First-principles data

1. sapphire (Al<sub>2</sub>O<sub>3</sub>), C<sub>Al</sub>-H<sub>i</sub> associate, charge -1, spin 1/2, about C1 symmetry, nucleus: C with 1 H at 1.05 Å and 2 O at 1.40 to 1.42 Å, part of the defect and with the most spin: DD-PBE0 on HSE06 geometries (remark: this charge is never the stable one) ¹³C isotropic hyperfine parameter a<sub>iso</sub> 456 MHz, dipolar ¹³C hyperfine coupling constant T (A∥ = a<sub>iso</sub> + 2T) 79.0 MHz, atomic spin population (Voronoi partitioning) 0.712 electrons